Calculated properties

Calculations on an O atom (bonded to 3 In; to 3 In and 1 Zn without the defect; 2.82 Å from the defect) at interstitial H (charge -1; as H on metal; nearest metals In at 1.8 Å, In at 2.1 Å, Zn at 2.6 Å, Ga at 3.1 Å and In at 3.2 Å) in amorphous In-Ga-Zn-O (In:Ga:Zn = 3:1:2) with r2SCAN meta-GGA (remark: such values missed their lab check; a learned potential made the glass; usually not the lowest form at this charge) yield a ¹⁷O quadrupole coupling constant (C_Q) of 4.79 MHz and an asymmetry parameter η of the electric field gradient tensor of 0.50.

With LAK on r2SCAN geometries, we obtain for an O atom (bonded to 2 In and 2 Zn at 2.00 to 2.40 Å) in amorphous In-Ga-Zn-O (In:Ga:Zn = 1:1:2) (pristine structure from quench run 2) (remark: such values missed their lab check; a learned potential made the glass) a ¹⁷O quadrupole coupling constant (C_Q) of -1.94 MHz.

With HSE06 on r2SCAN geometries, we obtain for an O atom (bonded to 4 Zn; 3.45 Å from the defect) at an O vacancy holding two H (charge +2; as one H on metal and a hydroxyl; the missing O was bonded to 1 In, 1 Ga and 2 Zn; nearest metals Ga at 1.8 Å, Zn at 2.1 Å, In at 2.3 Å, Zn at 2.5 Å and Zn at 3.3 Å) in amorphous InGaZnO4 generated with a cooling rate of 270 K/ps (remark: such values missed their lab check; a learned potential made the glass) a ¹⁷O quadrupole coupling constant (C_Q) of 4.23 MHz.

Calculations on an O atom (bonded to 1 In and 2 Ga; 2.84 Å from the defect) at an O vacancy holding one H (charge -1; as H on metal; the missing O was bonded to 1 In, 1 Ga and 1 Zn; nearest metals In at 2.0 Å, Zn at 2.1 Å, Ga at 2.6 Å, Ga at 3.2 Å and Zn at 3.5 Å) in amorphous In-Ga-Zn oxide (In:Ga:Zn = 1:2:1) with HSE06 on r2SCAN geometries (remark: such values missed their lab check; a learned potential made the glass; metals trap two of the electrons, and in HSE06 such forms are almost never as stable as charge +1; includes a lasting rearrangement of the glass) yield a ¹⁷O quadrupole coupling constant (C_Q) of 5.00 MHz.

With LAK on r2SCAN geometries, we obtain for an O atom (bonded to 2 In and 2 Zn at 1.95 to 2.32 Å) in amorphous InZnO_x (In/Zn = 2/1) (pristine structure from quench run 1) (remark: such values missed their lab check; a learned potential made the glass; the sign means little, as η is near 1) a ¹⁷O quadrupole coupling constant (C_Q) of 1.67 MHz.

Calculations on an O atom (bonded to 3 In at 2.14 to 2.19 Å) in amorphous In-Ga-Zn-O (In:Ga:Zn = 4:1:1) (pristine structure from quench run 4) with r2SCAN meta-GGA (remark: such values missed their lab check; a learned potential made the glass) yield a ¹⁷O quadrupole coupling constant (C_Q) of -1.74 MHz and an asymmetry parameter η of the electric field gradient tensor of 0.51.

With LAK on r2SCAN geometries, we obtain for an O atom (bonded to 2 In and 3 Zn at 2.04 to 2.43 Å) in amorphous In-Ga-Zn oxide (In:Ga:Zn = 5:1:6) (defect-free, quenched sample 4) (remark: such values missed their lab check; a learned potential made the glass) a ¹⁷O quadrupole coupling constant (C_Q) of 1.41 MHz.

Calculations on an O atom (bonded to 1 Ga and 2 Zn at 1.84 to 1.92 Å) in amorphous In-Ga-Zn-O (In:Ga:Zn = 2:2:1) (pristine structure from quench run 8) with HSE06 on r2SCAN geometries (remark: such values missed their lab check; a learned potential made the glass) yield a ¹⁷O quadrupole coupling constant (C_Q) of 4.82 MHz.

With r2SCAN meta-GGA, we obtain for an O atom (bonded to 2 In and 1 Ga; 3.96 Å from the defect) at interstitial H (charge -1; as H on metal; nearest metals Zn at 1.7 Å, In at 2.0 Å, Ga at 2.7 Å, In at 3.2 Å and In at 3.3 Å) in amorphous In-Ga-Zn oxide (In:Ga:Zn = 2:1:1) (remark: such values missed their lab check; a learned potential made the glass; usually not the lowest form at this charge) a ¹⁷O quadrupole coupling constant (C_Q) of 5.07 MHz and an asymmetry parameter η of the electric field gradient tensor of 0.41.

Calculations on an O atom (bonded to 1 In and 3 Zn at 1.98 to 2.16 Å) in amorphous In-Ga-Zn oxide (In:Ga:Zn = 4:2:3) (defect-free, quenched sample 4) with HSE06 on r2SCAN geometries (remark: such values missed their lab check; a learned potential made the glass; the sign means little, as η is near 1) yield a ¹⁷O quadrupole coupling constant (C_Q) of 2.39 MHz.

With LAK on r2SCAN geometries, we obtain for an O atom (bonded to 3 Ga; 2.80 Å from the defect) at interstitial H (charge -1; as a hydroxyl; nearest metals Ga at 2.4 Å, Ga at 2.4 Å, Zn at 2.9 Å, Ga at 2.9 Å and Ga at 3.3 Å) in amorphous GaZnO_x (Ga/Zn = 5/1) (remark: such values missed their lab check; a learned potential made the glass; metals trap two of the electrons, and in HSE06 such forms are almost never as stable as charge +1) a ¹⁷O quadrupole coupling constant (C_Q) of 4.45 MHz.

With HSE06 on r2SCAN geometries, we obtain for an O atom (bonded to 1 In and 3 Zn at 2.01 to 2.30 Å) in amorphous InZnO_x (In/Zn = 1/1) (pristine structure from quench run 2) (remark: such values missed their lab check; a learned potential made the glass) a ¹⁷O quadrupole coupling constant (C_Q) of 3.24 MHz.